HSE06 hybrid DFT run on TiNiGe [P31m], neutral Ge vacancy (next to 6 Ni and 3 Ti), 27-atom cell, from the pure elements (remark: doubtful: it includes the strain energy of another functional's geometry) finished: formation energy = 2.71 eV
evGW@r2SCAN run on AlGa2In3N6 [No. 1] finished: median energy of the optical transitions = 7.465 eV
r2SCAN+D3(BJ) run on Hf5N4Ti2Zr [No. 1] finished: density of states within about 0.4 eV of the Fermi level = 0.421 states/eV per atom
r2SCAN meta-GGA run on Rb2NiF4 [I4/mmm], neutral Rb vacancy, 28-atom cell (remark: doubtful) finished: net spin moment of the cell = 0.096 μB, largest spin moment on one atom = 1.878 μB
r2SCAN meta-GGA run on Ni3Pt [No. 166], (10-10) surface plane, 4.5 Å film finished: density of states within about 0.2 eV of the Fermi level = 0.902 states/eV per atom, spin polarisation near the Fermi level = -62.48 %, largest spin moment on one atom = 1.110 μB
DFT (PBEsol) run on HfNiRuZn [No. 47] finished: formation energy = -0.44 eV per atom
BEEF-vdW run on LaPo [No. 225] finished: density of states within about 0.4 eV of the Fermi level = 1.091 states/eV per atom
DFT (PBEsol) run on AgCs2S4V [No. 70], titanium on the vanadium site, 1 in 4 finished: lattice constant a = 5.756 Å, lattice constant b = 13.88 Å, lattice constant c = 24.16 Å, mean distance from the doped site to its 4 nearest neighbours = 2.261 Å, change in volume per atom = 0.899 %
HISS run on Fr2Ni3S4 [No. 69], (110) surface plane, 5.1 Å film finished: largest spin moment on one atom = 0.843 μB
r2SCAN+D3(BJ)-ATM+SOC run on Al3Ge2La3Rh [No. 189], (10-10) surface plane, 6.2 Å film finished: work function = 2.91 eV
r2SCAN meta-GGA run on Co4Ir8Mo3Ta [No. 8] finished: formation energy = -0.26 eV per atom
rVV10 run on ordered PbS0.75Te0.25 [No. 6], antimony on the lead site (site 1 of 4), 1 in 16 finished: calculated gap between filled and empty levels = 0.000 eV
DFT (PBEsol) run on NiSn3 [No. 176], (0001) surface plane, 5.9 Å film finished: work function = 4.41 eV
rev-vdW-DF2 run on SbTe [P-3m1], S substituting for Te (site 2 of 3), 1 in 24 (remark: doubtful) finished: substitution energy = -0.19 eV
WC run on Sr4Zn [No. 87], (101) surface plane, 7.5 Å film finished: work function = 1.03 eV
r2SCAN+D3(BJ) run on CsF7Sc2 [No. 65], neutral fluorine vacancy (site 3 of 3), 30-atom cell finished: net spin moment of the cell = 1 μB, largest spin moment on one atom = 0.143 μB